First-principles data

When a substitutional Mg impurity at the Ti site adjacent to a substitutional Mg impurity at the Ti site in rutile titanium dioxide (charge -1, spin 1/2, about C1 symmetry, nucleus: Mg with 6 O at 1.98 to 2.25 Å, part of the defect, 2.96 Å from the atom with the most spin) is calculated with hybrid DFT (HSE06) (remark: this charge is never the stable one), the magnesium-25 quadrupole coupling constant eQV_zz/h is 8.56 MHz, the asymmetry parameter η is 0.74, the Voronoi atomic spin population ρ is 0.008 electrons, the p-projected spin magnetization within the atom's PAW sphere is 0.001 electrons and the atomic d spin population ρd (PAW sphere) is 0.001 electrons.

We ran PBEsol on HSE06 geometries on Mg on Hf's site next to interstitial Li in monoclinic HfO2 (P21/c) (charge 0, spin 1/2, about C1 symmetry, nucleus: Mg with 6 O at 2.01 to 2.27 Å and 1 Li at 2.35 Å, part of the defect, 2.26 Å from the atom with the most spin) (remark: this charge is never the stable one) and found that its magnesium-25 quadrupole coupling constant eQV_zz/h is 5.91 MHz and its Voronoi atomic spin population ρ is -0.003 electrons.

We ran r2SCAN on HSE06 geometries on a substitutional Mg impurity at the Al site adjacent to a substitutional C impurity at the O site in corundum (alumina) (charge 0, spin 1/2, about C1 symmetry, nucleus: Mg with 5 O at 1.94 to 2.17 Å, part of the defect, 2.44 Å from the atom with the most spin) and found that its magnesium-25 quadrupole coupling constant eQV_zz/h is 7.59 MHz and its Voronoi atomic spin population ρ is 0.027 electrons.

When a substitutional Na impurity at the Mg site adjacent to a substitutional B impurity at the Mg site in magnesium oxide (charge +1, spin 1/2, about C1 symmetry, nucleus: Mg with 6 O at 2.02 to 2.12 Å, 2.11 Å from the atom with the most spin) is calculated with hybrid DFT (HSE06) (remark: the sign means little, as η is near 1), the magnesium-25 quadrupole coupling constant eQV_zz/h is 3.03 MHz and the asymmetry parameter η is 0.93.

We ran hybrid DFT (HSE06) on a substitutional Mg impurity at the Ga site adjacent to a substitutional Mg impurity at the Ga site in β-gallium oxide (charge +1, spin 3/2, on the Ga site with 6 O at a mean 2.00 Å and the Ga site with 6 O at a mean 2.00 Å, about C1 symmetry, nucleus: Mg with 6 O at 2.01 to 2.15 Å, part of the defect, 3.58 Å from the atom with the most spin) and found that its magnesium-25 quadrupole coupling constant eQV_zz/h is -4.74 MHz, its asymmetry parameter η is 0.54, its Voronoi atomic spin population ρ is -0.003 electrons, its s contribution to the site's PAW-sphere spin magnetisation is -0.001 electrons and its p-projected spin magnetization within the atom's PAW sphere is -0.001 electrons.

When a substitutional Mg impurity at the Si site adjacent to a substitutional As impurity at the Si site in 4H-silicon carbide (P6_3mc, No. 186) (4H polytype, charge +1, spin 1, on the hexagonal site of Si and the quasi-cubic site of Si, about Cs symmetry, nucleus: Mg with 4 C at 2.07 to 2.13 Å, part of the defect, 2.13 Å from the atom with the most spin) is calculated with r2SCAN on HSE06 geometries, the magnesium-25 quadrupole coupling constant eQV_zz/h is -9.87 MHz and the Voronoi atomic spin population ρ is 0.095 electrons.

We ran DD-PBE0 on HSE06 geometries on a substitutional Mg impurity at the In site adjacent to a substitutional Mg impurity at the In site in bixbyite indium oxide (charge -1, spin 1/2, on the In site with 6 O at a mean 2.18 Å and the In site with 6 O at a mean 2.19 Å, about C1 symmetry, nucleus: Mg with 6 O at 2.12 to 2.26 Å, part of the defect, 2.26 Å from the atom with the most spin) (remark: this charge is never the stable one) and found that its magnesium-25 quadrupole coupling constant eQV_zz/h is 5.73 MHz and its Voronoi atomic spin population ρ is -0.004 electrons.

We ran r2SCAN on HSE06 geometries on a substitutional Mg impurity at the Si site adjacent to a substitutional B impurity at the Si site in β-silicon nitride (charge -2, spin 1/2, about Cs symmetry, nucleus: Mg with 4 N at 1.93 to 2.00 Å, part of the defect, 2.0 Å from the atom with the most spin) and found that its magnesium-25 quadrupole coupling constant eQV_zz/h is -6.03 MHz and its Voronoi atomic spin population ρ is -0.001 electrons.

We ran PBEsol on HSE06 geometries on a substitutional Mg impurity at the B site in h-boron nitride (P6_3/mmc, No. 194) (at the measured lattice, charge 0, spin 1/2, about C1 symmetry, nucleus: Mg with 4 N at 1.90 to 2.17 Å, part of the defect, 1.99 Å from the atom with the most spin) and found that its magnesium-25 quadrupole coupling constant eQV_zz/h is 9.41 MHz and its Voronoi atomic spin population ρ is 0.007 electrons.

We ran hybrid DFT (HSE06) on a substitutional Mg impurity at the Al site adjacent to a substitutional Hf impurity at the Al site in aluminum nitride (charge -1, spin 1/2, about Cs symmetry, nucleus: Mg with 4 N at 2.01 to 2.07 Å, part of the defect, 3.11 Å from the atom with the most spin) and found that its magnesium-25 quadrupole coupling constant eQV_zz/h is 5.54 MHz, its asymmetry parameter η is 0.60 and its Voronoi atomic spin population ρ is 0.000 electrons.

We ran hybrid DFT (HSE06) on Mg on Si's site next to Sn on Si's site in alpha-quartz SiO2 (P3221) (charge -1, spin 1/2, about C1 symmetry, nucleus: Mg with 4 O at 1.82 to 2.01 Å, part of the defect, 2.01 Å from the atom with the most spin) (remark: HSE06, which gave the structure, may spread the hole too far) and found that its magnesium-25 quadrupole coupling constant eQV_zz/h is 22.2 MHz, its asymmetry parameter η is 0.81, its Voronoi atomic spin population ρ is -0.008 electrons, its s contribution to the site's PAW-sphere spin magnetisation is -0.002 electrons, its p-projected spin magnetization within the atom's PAW sphere is -0.002 electrons and its atomic d spin population ρd (PAW sphere) is -0.001 electrons.